{"formula": "YFe₂GeSi", "sg": "I4mm", "xc": "PBEsol", "DOS within ~0.2 eV of EF [states/eV per atom]": 0.970, "spin polarization P close to the Fermi level [%]": -21.00, "max. atomic spin moment ms [Bohr magnetons]": 0.186}
{"formula": "Sc2PdAg", "sg": "Immm", "xc": "PBEsol", "mean atomic volume [A^3/atom]": 18.3}
{"formula": "Hf₄SnPN₂", "sg": "P6̄m2", "xc": "PBEsol", "frequency of the lowest Γ-point optical mode (negative values denote imaginary frequencies) [cm^-1]": 71.44, "ab-plane electron-phonon resistivity at 300 K [μΩ·cm]": 13.25, "e-ph resistivity at 300 K (I ∥ c) [μΩ·cm]": 41.60, "electron-phonon coupling parameter": 0.315, "mean free path of electrons at 300 K [nm]": 9.915}
{"formula": "CaCN₂ (calcium cyanamide)", "sg": "P6₃/mmc", "xc": "HSE06", "computed Eg [eV]": 4.81}
{"formula": "PbGeSi₄", "sg": "Cm", "xc": "LDA", "formation energy from the elements [eV/atom]": 0.14}
{"formula": "SrCa₂PbSe₄", "sg": "P2/m", "xc": "HSE06", "computed Eg [eV]": 2.85}
{"formula": "InSn₃", "sg": "I4/mmm", "xc": "HSE06", "remark": "without LO-TO splitting", "highest-frequency Γ mode without LO–TO splitting [cm^-1]": 108}
{"formula": "Ti₃Cu", "sg": "Pm3̄n", "xc": "MACE-MPA-0 (machine-learned potential)", "frequency of the lowest Γ-point optical mode (negative values denote imaginary frequencies) [cm^-1]": 142.3}
{"formula": "Cu₂GaAlSe₄", "sg": "I4̄", "case": "applied [110]–[001] shear of +1.8%", "xc": "r2SCAN", "remark": "without LO-TO splitting", "highest-frequency Γ mode without LO–TO splitting [cm^-1]": 351}
{"formula": "Cs2Ge2BrCl5", "sg": "Cm", "xc": "TASK", "conduction-band effective mass [m0]": 0.95}
{"formula": "HfTiSe2Te2", "sg": "Pm", "xc": "BEEF-vdW", "computed Eg [eV]": 0.00}
{"formula": "TaReS₃Te", "sg": "P3m1", "xc": "LDA", "DOS within ~0.2 eV of EF [states/eV per atom]": 0.594}
{"formula": "W7Ag", "sg": "C2/m", "xc": "EAM (force field)", "frequency of the lowest Γ-point optical mode (negative values denote imaginary frequencies) [cm^-1]": 111.8}
{"formula": "Zr4Rh4AsP3", "sg": "P-43m", "xc": "LDA", "formation energy from the elements [eV/atom]": -1.10}
{"formula": "TiReSi", "sg": "P-62m", "xc": "r2SCAN", "formation energy from the elements [eV/atom]": -0.80}
{"formula": "FeS (iron(II) sulfide)", "sg": "P4/nmm", "case": "-2% uniaxial strain parallel to [100]", "xc": "r2SCAN+D3(BJ)", "frequency of the lowest Γ-point optical mode (negative values denote imaginary frequencies) [cm^-1]": 261.5}